Calculated properties

compound & symmetry & case & functional & remark & surface energy γ [J/m^2] \\
\hline
Sc4TeS2 & Cmcm & (001) surface & r2SCAN+rVV10 & - & 1.08 \\
Ca2YBiO6 & R3 & (11-23) surface & DFT (r2SCAN) & may be polar & 1.31 \\
(10$\bar{1}$3)-oriented trigonal Cu$_{2}$HfP$_{2}$ surface & P$\bar{3}$m1, No. 164 & - & DFT (r2SCAN) & - & 0.88 \\
(110)-oriented orthorhombic GaCo$_{3}$Mn$_{2}$ surface & Cmmm, No. 65 & - & DFT (r2SCAN) & - & 2.23 \\